1. BiMn2Rh3 [P-3m1]: r²SCAN density 11.08 g/cm³, energy above competing phases 41 meV/atom, cohesive energy 4.49 eV/atom, states at Fermi level 0.29 per eV per atom
2. Bi4SnTe7 [P-3m1]: rev-vdW-DF2 density 7.44 g/cm³, energy above competing phases 1 meV/atom
3. YbMn2AsN [Cmcm]: r²SCAN density 8.07 g/cm³, energy above competing phases 7 meV/atom, cohesive energy 4.15 eV/atom, states at Fermi level 0.22 per eV per atom
4. Ge2N2Ti3 [P-3m1]: r²SCAN density 5.96 g/cm³, energy above competing phases 96 meV/atom, cohesive energy 5.70 eV/atom, states at Fermi level 0.48 per eV per atom
5. Bi7CaTe24Y8 [R3m]: r²SCAN density 6.02 g/cm³, energy above competing phases 67 meV/atom, cohesive energy 3.63 eV/atom, states at Fermi level 0.30 per eV per atom
6. AlB2Co2 [I41/amd]: r²SCAN density 6.20 g/cm³, energy above competing phases 86 meV/atom, cohesive energy 5.33 eV/atom, states at Fermi level 0.39 per eV per atom
7. NiMnSi2O6 [P21/c]: r2SCAN+U density 4.11 g/cm³, energy above competing phases -4 meV/atom
8. Li3Nb2Pd4V5 [Pmma]: r²SCAN density 7.40 g/cm³, energy above competing phases 63 meV/atom, cohesive energy 4.28 eV/atom, states at Fermi level 0.73 per eV per atom
9. Ba3Al12Se20 [Pmn21]: r²SCAN density 4.10 g/cm³, energy above competing phases 50 meV/atom, cohesive energy 4.10 eV/atom
10. F8Sr2Xe [P4/mnc]: r2SCAN+rVV10 density 4.14 g/cm³, cohesive energy 3.40 eV/atom
11. Ge3Li6Pt8Rh4Si3 [P-3m1]: r2SCAN+rVV10 density 10.68 g/cm³, energy above competing phases 265 meV/atom, cohesive energy 4.98 eV/atom, states at Fermi level 0.45 per eV per atom
12. CaZr2N3 [P-3m1]: r²SCAN density 5.71 g/cm³, energy above competing phases -7 meV/atom, cohesive energy 6.47 eV/atom, states at Fermi level 0.19 per eV per atom
13. Al5Ga3N8 [I-43m]: r²SCAN density 4.39 g/cm³, energy above competing phases 18 meV/atom, cohesive energy 5.30 eV/atom
14. AlNi5Se [P4/mmm]: r²SCAN density 7.87 g/cm³, cohesive energy 4.48 eV/atom, states at Fermi level 0.633 per eV per atom
15. AgAsOTh [I4/mmm]: r²SCAN density 9.66 g/cm³, energy above competing phases 105 meV/atom, cohesive energy 5.57 eV/atom, states at Fermi level 0.53 per eV per atom
16. Al2NNaO2 [P63/mmc]: r²SCAN density 3.77 g/cm³, energy above competing phases 86 meV/atom, cohesive energy 5.46 eV/atom
17. CdIn2N4Sn [I-42m]: r2SCAN+rVV10 density 6.93 g/cm³, cohesive energy 3.68 eV/atom
18. AlFeLi2O4 [Pc]: r2SCAN+U density 3.15 g/cm³, energy above competing phases 34 meV/atom
19. Bi2TiO5 [Cmc21]: r²SCAN density 7.30 g/cm³, energy above competing phases 13 meV/atom, cohesive energy 4.98 eV/atom
20. Zn4O(BO3)2 [F4132]: r²SCAN density 4.59 g/cm³, energy above competing phases 126 meV/atom, cohesive energy 4.84 eV/atom
21. Ir2O7Th2 [Fd-3m]: r²SCAN density 11.06 g/cm³, cohesive energy 6.57 eV/atom
22. In2Se2S [R-3m]: r2SCAN+rVV10 density 5.68 g/cm³, energy above competing phases 34 meV/atom, cohesive energy 3.41 eV/atom
23. Cu2RbS4Ta [C2/m]: r²SCAN density 5.03 g/cm³, energy above competing phases 96 meV/atom, cohesive energy 4.45 eV/atom, states at Fermi level 0.17 per eV per atom
24. KSr2Te4Y [Cmmm]: r2SCAN+rVV10 density 4.68 g/cm³, energy above competing phases 9 meV/atom, cohesive energy 4.23 eV/atom